Computed values

We ran DD-r2SCANH on Pb$_{2}$Al$_{2}$O$_{5}$ (Immm) and found that its computed minimum direct band gap is 4.274 eV. When FeIr$_{2}$Zn (R$\bar{3}$m) (up-up-down-down magnetic structure) is calculated with AM05 (remark: doubtful), the electronic DOS in a window of about ±0.4 eV centered on the Fermi energy is 0.829 states/eV per atom and the energy difference E − E(ferromagnetic start) is 36.63 meV per Fe atom. We ran r²SCAN on Sr2CdGeN (P21/m) (-2% biaxial strain in the (001) plane) and found that its average volume per atom is 24 Å³ per atom. When C$_{12}$H$_{10}$Cl$_{2}$HgN$_{2}$O$_{4}$ (P$\bar{1}$) (at a pressure of 0.5 GPa) is calculated with HSE06+D3, the electron effective mass is 5.14 m_e. When Cu$_{5}$Zn$_{4}$In (P4/mmm) (+1.6% axial strain in the [110] direction) is calculated with LDA, the electronic DOS in a window of about ±0.2 eV centered on the Fermi energy is 0.231 states/eV per atom. When chlorine (Pbca) (at a pressure of 4 GPa) is calculated with rVV10 (remark: doubtful: it relaxed to a cell whose proportions differ from the given one's by over 8%), the computed energy gap is 1.3 eV. We ran PBEsol+DMFT on MnCo$_{4}$Ga$_{3}$ (Pmmm) (+2.4% biaxial strain parallel to (100), zero out-of-plane strain) and found that its highest long-lived on-site d-electron moment in the paramagnetic (PM) phase is 3.484 Bohr magnetons and its largest instantaneous d-shell magnetic moment is 3.658 Bohr magnetons. When Fe$_{3}$Co (Immm) (+3% (010) biaxial strain) is calculated with r²SCAN, the first-shell Fe bond distance (max.) is 2.578 Å and the lattice strain Δd/d$_{0}$ of the (010) planes is -1.998 %.